[r²SCAN] cubic BAs: energy of formation = -0.10 eV/atom